Simulation summary

the reaction Rh(hfac)(CO)2* → Rh(hfac)(CO)* + CO* on Rh(211) precovered with 5.6 NH per nm², 1.78 nm² cell, hfac: hexafluoroacetylacetonate | optB88-vdW//rev-vdW-DF2 (remark: the same calculation in rev-vdW-DF2 missed its lab check on clean surfaces' barriers) | activation barrier from the adsorbed reactant 0.01 eV | energy of the transition state relative to the gas-phase reactant -2.63 eV
reaction Ni(dmap)2* → Ni(CH3N(CH3)CHCH(CH3)O)(dmap)* + H* on Ni/Si-terminated NiSi(111), dmap: 1-dimethylamino-2-propoxide | optB88-vdW//rev-vdW-DF2 (remark: the same calculation in rev-vdW-DF2 missed its lab check; the barrier may be far too high, as the path may not begin at the reactant's lowest pose) | activation barrier from the adsorbed reactant 2.23 eV | energy of the transition state relative to the gas-phase reactant -2.64 eV
SiH3SiH2* → SiH3* + SiH2* over CsCl-type RuSi(110) terminated by Ru and Si, Si precoverage 8.2 nm⁻², slab area 0.97 × 10⁻¹⁴ cm² per cell | r²SCAN+rVV10//rev-vdW-DF2 (remark: the same calculation in rev-vdW-DF2 missed its lab check on clean surfaces' barriers; the surface itself rearranges; an adsorbed state may be short-lived) | activation barrier from the adsorbed reactant 0.24 eV
the reaction SiIN(C(CH3)(NCH3))(CH3)* → Me-amd* + SiI* on Co/Si-terminated CoSi2(110), Me-amd: N,N'-dimethylacetamidinate | r²SCAN+rVV10//rev-vdW-DF2 (remark: the same calculation in rev-vdW-DF2 missed its lab check) | activation barrier from the adsorbed reactant 0.24 eV